Computed values

According to HISS+SOC, a (110)-oriented WMoPt$_{4}$ surface (#123) (3.9 Å film) (remark: doubtful: it includes the strain energy of another functional's geometry) has a surface energy per unit area of 2.70 J/m^2.
At the HSE06 hybrid DFT level, a (101)-oriented HfPdZn$_{4}$ surface (#123) (11.5 Å film) (remark: doubtful: it includes the strain energy of another functional's geometry) shows a surface energy per unit area of 1.49 J/m^2.
At the PET-OMat-S (machine-learned potential) level, a (001)-oriented CaO$_{2}$ surface (#71) (13.7 Å film) shows a surface energy per unit area of 0.69 J/m^2.
At the HSE06 hybrid DFT level, a (001)-oriented ScBiO$_{3}$ surface (#62) (11.1 Å film) shows a surface energy per unit area of 0.83 J/m^2.
According to r2SCAN meta-GGA, a (100)-oriented RhSbO$_{4}$ surface (#109) (9.8 Å film) has a surface energy per unit area of 1.39 J/m^2.
At the HSE06 hybrid DFT level, a (110)-oriented NiAuSn$_{6}$ surface (#12) (9.9 Å film) (remark: doubtful: it includes the strain energy of another functional's geometry) shows a surface energy per unit area of 0.56 J/m^2.
According to PBEsol+D3, the (100) surface of Cu2InGaSe2Te2 (C2) (8.8 Å film) (remark: doubtful: it includes the strain energy of another functional's geometry) has a surface energy per unit area of 0.85 J/m^2.
According to r²SCAN+SOC, a (11-20)-oriented Au$_{3}$Ag$_{2}$In surface (#187) (8.9 Å film) (remark: doubtful: it includes the strain energy of another functional's geometry) has a surface energy per unit area of 0.75 J/m^2.